{"compound": "bare silicon (001) surface with a 2×1 reconstruction", "system": "band of the Ge-O stretch of OH bonded to Ge (one mode per cell) at the reacting site after the step H2O(g) → OH* + H* (at neighbouring atoms of two dimers in one row (bare Ge and bare Ge)), computational cell 2.4 nm² in area", "method": "DFT (PBEsol)", "remark": "not checked against measurements; the product may have lower forms; rough, from few k-points", "total in-plane IR intensity per cell (both components added) [km/mol]": 25}